* Mg3CdTe4 (P-43m), Ba substituting for Mg, an ordered alloy: DD-RSH-CAM (remark: this charge state isn't settled) nearest-neighbor Ba-Te distance (charge state +1) 3.27 Å, magnitude of the Ba displacement from its lattice site for defect charge +1 0.51 Å, nearest-neighbor Ba-Te distance (charge state 0) 3.26 Å, magnitude of the Ba displacement from its lattice site for defect charge 0 0.07 Å